Calculated properties

| Crystal | Symmetry | Functional | Remark | Formation energy [eV atom⁻¹] | expt. |
|---|---|---|---|---|---|
| La₂ZnTiO₆ (lanthanum zinc titanate) | R3̄ | MACE-MPA-0 (machine-learned potential) | - | -3.13 | - |
| Al₃CdRu₂ | Cmmm | HSE06 | doubtful: it includes the strain energy of another functional's geometry | -0.53 | - |
| Ca2Zn3Se3TeS | Cm | HSE06 | - | -1.22 | - |
| CoCN2 | P63/mmc | PBEsol | - | 0.21 | - |
| GaPtYSc | Amm2 | PET-OMAD-S (machine-learned potential) | - | -0.91 | - |
| TaNi6In | P4/mmm | HSE06 | - | -0.22 | - |
| TlK₂CsCl₄ | P2/m | r²SCAN | - | -1.96 | - |
| Sn3Si4C3 | Cm | SG4 | - | 0.32 | - |
| ZnCdCa₂Te₄ | I4̄ | PBEsol | - | -0.83 | - |
| YAuInAl4 | P4/mmm | HSE06 | doubtful: it includes the strain energy of another functional's geometry | -0.36 | - |
| Mg2Be2SSe3 | P3m1 | r²SCAN | - | -1.18 | - |
| Nb₂TaC₃ | P6̄2c | HSE06 | - | -0.18 | - |
| RbBrF₂ | R3̄m | r2SCAN-L | - | -1.86 | - |
| AgCu2Al | I-4m2 | PBEsol | - | -0.11 | - |
| LiLuS2 | I41/amd | HSE06 | - | -2.00 | - |
| AlB2-type scandium diboride | - | vdW-DF2 | - | -0.75 | formation enthalpy -307 kJ/mol (AlB2 type, solution calorimetry) |
| Cu₂BeSiSe₄ | I4̄2m | r²SCAN | - | -0.48 | - |
| SnAu₄SiS₆ | Cm | SevenNet-0+D3(BJ) (machine-learned potential) | - | -0.29 | - |
| Ti₅Ge | Cmmm | HSE06 | doubtful: it includes the strain energy of another functional's geometry | -0.27 | - |
| B₅AlN₄As₂ | P3m1 | PET-OMat-S (machine-learned potential) | - | -0.22 | - |
| Ga3In2As4Sb | Imm2 | LDA | - | -0.22 | - |
| Cd2Al2O5 | R3m | SCAN+rVV10 | doubtful: it includes the strain energy of another functional's geometry | -2.24 | - |
| Cd₂GeO₄ (cadmium orthogermanate) | C2/m | PBEsol | - | -1.29 | - |
| CoMn₂ | P3̄m1 | r²SCAN | doubtful | 0.01 | - |
| GeS₂ (germanium disulfide) | P2₁/c | rVV10 | - | -0.42 | GeS2 (phase not stated): formation enthalpy -125.4 kJ/mol (298 K) |
| Sn2SiGeO8 | I-4m2 | HSE06 | - | -1.83 | - |
| V5MoN6 | P-62m | HSE06 | doubtful: it includes the strain energy of another functional's geometry | -1.22 | - |
| InAlAsSb | R3m | PBEsol | - | -0.18 | - |
| ZnSr₂O₃ | Immm | r2SCAN+D3(BJ) | - | -2.40 | - |
| HfZrB4 | P6/mmm | revTPSS | - | -1.12 | - |
| AuAg₃Ca₄As₄ | Imm2 | PBEsol | - | -0.79 | - |
| VTaN₂ | P6̄ | r²SCAN | - | -1.28 | - |